Computed values

r²SCAN run on Mn4Al5Si3 (P4mm, no. 99) finished: calculated electronic band gap = 0.00 eV
r2SCAN+rVV10 run on TaF3 (P63/mmc, no. 194), non-spin-polarized finished: formation energy per atom = -2.33 eV/atom